## WSeTe, chlorine-on-selenium substitution in a sheet, 1 in 12
MACE-MPA-0 (machine-learned potential) results
ΔE$_{sub}$: 0.3 eV

## AlGaP$_{2}$ [#115]
PBE results
frequency of the highest optical mode at Γ in the computed cell: 423.5 cm-1
energy of mixing ΔE$_{mix}$ (reference states: AlP and GaP, both in space group F$\bar{4}$3m): 3.082 meV atom⁻¹

## hcp Fe [P63/mmc], (0001) surface, 9.6 Å film
PET-MAD-S 1.6 (machine-learned potential) results
surface energy per unit area: 3.2 J/m2
experiment: Fe (α (bcc), Im-3m): mean surface energy = 2.2 J/m²

## Al$_{4}$HfZrC$_{5}$ [#160], neutral interstitial carbon, 33-atom cell, from the pure elements
RPBE results
remark: doubtful: it includes the strain energy of another functional's geometry
defect formation energy: 3.2 eV

## MgZn$_{4}$S$_{5}$ [#44]
LDA results
calculated energy gap: 2.3 eV

## CoFe (010) [#65], 4.0 Å film
PBEsol results
density of electronic states g(E) within roughly 0.2 eV on either side of the Fermi level: 0.885 states/eV per atom
spin polarization P close to the Fermi level: -62.33 %
largest on-site spin moment: 2.798 μ_B

## Zr2CN [P4/mmm], (110) surface, 4.7 Å film
PBE results
density of electronic states g(E) within roughly 0.2 eV on either side of the Fermi level: 0.312 states/eV per atom

## α-Sr$_{2}$VO$_{4}$
AM05 results
density of electronic states g(E) within roughly 0.2 eV on either side of the Fermi level: 0.320 states/eV per atom
spin polarization P close to the Fermi level: 80.11 %
largest on-site spin moment: 0.697 μ_B

## HfZrC$_{2}$ (110) [#123], 4.6 Å film
PBEsol results
mean NN distance: 2.202 angstrom
separation of the film's two opposite outermost atomic planes: 2.233 angstrom
smallest interatomic separation: 2.175 angstrom

## alpha-arsenic, ultrathin sheet, 1 layer
r2SCAN+D3(BJ) results
energy of cleavage: 0.3 J/m2

## ZrNBr, S substituting for Br in a sheet, 12.5% S
PBE results
remark: doubtful
electron work function: 6.3 eV

## Sb$_{4}$Se$_{3}$Te$_{3}$ [#2], neutral vacancy on the antimony sublattice (next to 2 Se and 4 Te), 30-atom cell, from the pure elements
PBE+D3(BJ) results
defect formation energy: 1.5 eV

## WCrS$_{2}$Se$_{2}$ [#156], neutral tungsten antisite on the chromium site, 24-atom cell, from the pure elements
PBE+D3(BJ) results
defect formation energy: -0.3 eV

## Ge$_{3}$Si (11$\bar{2}$0) [#160], 9.8 Å film, hydrogen-capped
HSE06@PBE results
E$_{vac}$ − E$_{VBM}$: 4.7 eV

## MgSb2 [P21/m], (010) surface, 8.1 Å film
PBEsol results
surface energy per unit area: 0.3 J/m2

## TaNb3O8 [C2/m]
PBE results
mean separation ⟨d⟩ between niobium and its 6 closest neighbors: 2.069 angstrom